## N-covered Cu(100) at a coverage of 7.9 N atoms/nm², starting from the clean surface, reaction NH3(g) → N(surface) + 3/2 H2(g), surface area of 1.01 nm² per cell
rev-vdW-DF2//r2SCAN+rVV10 results
remark: r2SCAN+rVV10 missed its lab check
mean reaction energy (from zero up to this coverage): 1.20 eV

## Si(111):H (one H atop each top-layer Si atom) at an added H coverage of 5.2 per nm², reaction 1/2 H2(g) → H(surface), surface area of 1.15 nm² per cell
HSE06//r2SCAN+rVV10 results
remark: r2SCAN+rVV10 missed its lab check on metals; a rebuilt layer, which a real surface needn't reach
mean reaction energy (from zero up to this coverage): 0.10 eV
mean reaction energy (from 3.5 per nm² up to this coverage): -0.24 eV